Relaxed structures from a DFT study of Ni at the Σ9 (221)[1-10] symmetric tilt grain boundary in bcc Mo

They can include metastable forms and reference structures, such as a clean host or a free molecule. Learned potentials proposed many of the starting structures, and made any amorphous part.

A bicrystal and its third vector (Mo143Ni), relaxed in r2SCAN:
144
Lattice="6.6838 6.6838 -0.0077 -6.6838 6.6838 -0.0076 -0.0002 -0.0293 25.6358" pbc="T T T"
Mo -2.228 5.872 0.533
Mo 2.228 5.866 0.524
Mo -2.228 11.04 0.542
Mo 2.228 11.045 0.549
Mo -0.001 12.555 0.526
Mo -0.001 4.356 0.557
Mo -2.228 2.847 0.968
Mo 2.228 2.843 0.958
Mo -0.001 9.531 0.96
Mo -0.001 1.438 1.79
Mo -2.228 8.122 1.775
Mo 2.228 8.122 1.78
Mo -4.456 6.61 2.287
Mo 0 6.609 2.284
Mo 4.455 6.609 2.277
Mo -2.229 5.036 2.841
Mo 2.228 5.037 2.833
Mo 0 11.72 2.833
Mo -2.227 10.275 3.242
Mo 2.228 10.274 3.248
Mo -0.001 3.591 3.257
Mo -4.456 8.793 3.798
Mo -0.001 8.794 3.807
Mo 4.456 8.794 3.807
Mo -0.001 0.64 4.375
Mo -2.227 7.324 4.359
Mo 2.228 7.327 4.367
Mo -4.456 5.821 4.884
Mo 0.001 5.823 4.883
Mo 4.454 5.823 4.875
Mo -2.231 4.332 5.397
Mo 2.227 4.335 5.387
Mo 0.002 11.016 5.39
Mo -0.002 2.849 5.924
Mo -2.227 9.533 5.909
Mo 2.228 9.527 5.927
Mo 0.002 8.048 6.438
Mo 4.453 8.048 6.438
Mo -4.456 8.052 6.427
Mo -2.226 6.557 6.977
Mo 2.228 6.559 6.977
Mo -0.003 13.241 6.97
Mo -4.456 5.08 7.509
Mo 0 5.078 7.503
Mo 4.455 5.078 7.496
Mo -2.232 3.583 8.026
Mo 2.228 3.587 8.015
Mo 0.003 10.267 8.018
Mo -0.007 2.109 8.531
Mo -2.222 8.793 8.516
Mo 2.227 8.796 8.534
Mo -4.456 7.292 9.057
Mo 0.006 7.296 9.08
Mo 4.449 7.296 9.08
Mo -2.214 5.817 9.594
Mo 2.227 5.831 9.586
Mo -0.015 12.5 9.586
Mo -2.229 11.028 10.15
Mo 0 4.344 10.165
Mo 2.228 11.023 10.158
Mo 2.227 2.85 10.621
Mo -2.249 2.842 10.665
Mo 0.02 9.526 10.658
Mo 0 1.435 11.032
Mo -2.229 8.119 11.017
Mo 2.227 8.082 11.092
Mo -4.456 6.5 11.72
Mo 0.08 6.515 11.799
Mo 4.375 6.515 11.792
Mo -2.207 5.031 12.058
Mo 2.228 5.025 12.063
Mo -0.022 11.715 12.05
Mo -0.011 0.756 13.345
Mo -2.218 7.44 13.33
Mo -2.213 2.256 13.373
Mo 2.227 2.283 13.367
Ni 2.227 7.384 13.351
Mo -0.016 8.94 13.365
Mo 0.006 3.789 13.747
Mo 2.227 10.356 13.724
Mo -2.235 10.473 13.732
Mo -2.229 5.181 14.61
Mo 2.227 5.201 14.58
Mo 0 11.864 14.602
Mo 0.064 6.718 15.03
Mo 4.39 6.718 15.03
Mo -4.457 6.693 15.058
Mo 0.001 1.584 15.649
Mo -2.23 8.268 15.633
Mo 2.227 8.271 15.575
Mo 0.01 9.7 16.043
Mo -2.239 3.017 16.05
Mo 2.227 3.025 16.054
Mo -4.457 4.51 16.594
Mo -0.002 4.516 16.593
Mo 4.456 4.516 16.586
Mo -0.012 12.666 17.149
Mo -2.217 5.982 17.156
Mo 2.227 5.991 17.154
Mo -4.457 7.479 17.659
Mo 0.008 7.482 17.652
Mo 4.446 7.482 17.652
Mo -0.002 2.288 18.19
Mo -2.228 8.972 18.174
Mo 2.227 8.974 18.186
Mo -2.231 3.772 18.71
Mo 2.227 3.777 18.7
Mo 0.002 10.456 18.702
Mo -4.457 5.259 19.226
Mo -0.001 5.256 19.233
Mo 4.456 5.256 19.225
Mo -0.004 0.064 19.769
Mo -2.225 6.747 19.754
Mo 2.227 6.747 19.758
Mo -4.457 8.227 20.279
Mo -0.002 8.228 20.284
Mo 4.456 8.228 20.284
Mo 0.001 3.04 20.806
Mo -2.23 9.724 20.791
Mo 2.227 9.72 20.796
Mo -2.23 4.513 21.322
Mo 2.227 4.514 21.315
Mo 0.001 11.197 21.314
Mo -4.457 6.01 21.869
Mo 0 6.01 21.872
Mo 4.454 6.01 21.864
Mo -0.002 0.802 22.383
Mo -2.228 7.486 22.368
Mo 2.227 7.488 22.372
Mo -2.228 2.284 22.943
Mo 2.227 2.281 22.941
Mo -0.001 8.968 22.935
Mo -0.002 3.764 23.432
Mo -2.228 10.448 23.416
Mo 2.227 10.448 23.423
Mo -2.229 5.191 23.839
Mo 2.227 5.189 23.833
Mo -0.001 11.875 23.832
Mo -4.457 6.809 24.537
Mo 0.001 6.813 24.548
Mo 4.453 6.813 24.548
Mo -2.228 8.282 24.844
Mo 2.227 8.283 24.848
Mo -0.002 1.598 24.86
